{"compound": "aqueous cleavage of the Si-O bond of Si(OSiH3)2(O⁻)-OSiH3 (a cluster model of SiO2 in an alkali) by F⁻", "system": "3 further explicit waters, etchant at 1 mol/L, associative path", "method": "ωB97M-V/SMD//B3LYP-D4", "remark": "this method missed its lab check; continuum solvation is poor at so high a charge", "electronic energy of the reactant complex relative to the separated reactants [kJ/mol]": -51.2, "electronic energy of the first transition state relative to the separated reactants (Si-F forms) [kJ/mol]": -12.9, "electronic energy of the intermediate relative to the separated reactants (adduct) [kJ/mol]": -25.1, "electronic energy of the product complex relative to the separated reactants [kJ/mol]": -29.5}
{"compound": "aqueous cleavage of the Ge-O bond of Ge(GeH3)(OH)2-OGeH3 (a cluster model of germanium's native oxide) by acid hydrolysis with H3O⁺", "system": "3 further explicit waters, etchant at 1 mol/L, associative path", "method": "ωB97M-V/SMD//B3LYP-D4", "remark": "this method missed its lab check; probably too high, as the hydronium must stay beside the bond", "electronic energy of the reactant complex relative to the separated reactants [kJ/mol]": -54.5, "electronic energy of the first transition state relative to the separated reactants (Ge-O forms and H transfer) [kJ/mol]": -26.9, "electronic energy of the intermediate relative to the separated reactants (adduct) [kJ/mol]": -42.2, "electronic energy of the second transition state relative to the separated reactants (Ge-O breaks and H transfer) [kJ/mol]": -25.3, "electronic energy of the product complex relative to the separated reactants [kJ/mol]": -42.3}
{"compound": "the aqueous cleavage of the Ge-O bond of Ge(OH)3-OGe(OH)3 (a cluster model of GeO2) by OH⁻", "system": "4 further explicit waters, etchant at 1 mol/L, associative path", "method": "ωB97M-V/SMD//B3LYP-D4", "remark": "this method missed its lab check", "electronic energy of the reactant complex relative to the separated reactants [kJ/mol]": -111.4, "electronic energy of the first transition state relative to the separated reactants (Ge-O forms and H transfer) [kJ/mol]": -88.0, "electronic energy of the intermediate relative to the separated reactants (adduct) [kJ/mol]": -127.6, "electronic energy of the second transition state relative to the separated reactants (Ge-O breaks) [kJ/mol]": -95.3, "electronic energy of the product complex relative to the separated reactants [kJ/mol]": -109.0}
{"compound": "cleavage of the Ge–Ge bond in GeH₂(GeH₃)-GeH₃ (Ge cluster model) by HF in aqueous solution", "system": "4 further explicit waters, etchant at 1 mol/L, direct path with no adduct", "method": "ωB97M-V/SMD//B3LYP-D4", "remark": "this method missed its lab check", "electronic energy of the reactant complex relative to the separated reactants [kJ/mol]": -29.4, "electronic energy of the product complex relative to the separated reactants [kJ/mol]": -15.4}
{"compound": "Ge–H bond of Ge(SiH₃)₃–H, a SiGe cluster model, cleaved by acid hydrolysis with H₃O⁺ in water", "system": "3 further explicit waters, etchant at 1 mol/L, direct path with no adduct", "method": "ωB97M-V/SMD//B3LYP-D4", "remark": "this method missed its lab check", "electronic energy of the reactant complex relative to the separated reactants [kJ/mol]": -22.1, "electronic energy of the transition state relative to the separated reactants (Ge-O forms, Ge-H breaks and H transfer) [kJ/mol]": 99.5, "electronic energy of the product complex relative to the separated reactants [kJ/mol]": 2.6}
{"compound": "Si–Si bond oxidation by H₂O₂ in the presence of NH₃ in water (Si(SiH₃)₂F-SiH₃ cluster model of Si)", "system": "3 further explicit waters, etchant at 1 mol/L, its parts already together, multistep oxidation", "method": "ωB97M-V/SMD//B3LYP-D4", "remark": "this method missed its lab check", "electronic energy of the reactant complex relative to the separated reactants [kJ/mol]": -34.1, "electronic energy of the first transition state relative to the separated reactants (Si-O forms and H transfer) [kJ/mol]": -32.7, "electronic energy of the intermediate relative to the separated reactants (adduct) [kJ/mol]": -66.7, "electronic energy of the second transition state relative to the separated reactants (Si-O forms, Si-Si breaks, O-O breaks and H transfer) [kJ/mol]": -31.8, "electronic energy of the product complex relative to the separated reactants [kJ/mol]": -578.2}
{"compound": "aqueous-phase Mo–O bond scission by HF + H₃O⁺ in the MoO₃ model cluster MoO₂(OH)-OMoO₂OH", "system": "3 further explicit waters, etchant at 1 mol/L, its parts already together, a path on which the metal first binds the new group", "method": "ωB97M-V/SMD//B3LYP-D4", "remark": "this method missed its lab check; includes the metal's uptake of water; the metal may hold too few waters; forms with a further bridge, which can be much lower, were left out", "electronic energy of the reactant complex relative to the separated reactants [kJ/mol]": -68.5, "electronic energy of the first transition state relative to the separated reactants (Mo-F forms) [kJ/mol]": -65.2, "electronic energy of the first intermediate relative to the separated reactants (with the bond whole and a new group other than water on the metal) [kJ/mol]": -115.3, "electronic energy of the second intermediate relative to the separated reactants (with the bond whole and a new group other than water on the metal) [kJ/mol]": -96.6, "electronic energy of the product complex relative to the separated reactants [kJ/mol]": -88.0}
{"compound": "aqueous Si-Si hydrolysis in SiGe modeled as the SiF₃-Si(SiH₃)(GeH₃)₂ cluster", "system": "3 further explicit waters, in pure water, associative path", "method": "ωB97M-V/SMD//B3LYP-D4", "remark": "this method missed its lab check", "electronic energy of the reactant complex relative to the separated reactants [kJ/mol]": -28.0, "electronic energy of the first transition state relative to the separated reactants (Si-O forms and H transfer) [kJ/mol]": 9.8, "electronic energy of the intermediate relative to the separated reactants (adduct) [kJ/mol]": -46.6, "electronic energy of the second transition state relative to the separated reactants (Si-Si breaks and 2 H transfers) [kJ/mol]": 25.4, "electronic energy of the product complex relative to the separated reactants [kJ/mol]": -118.2}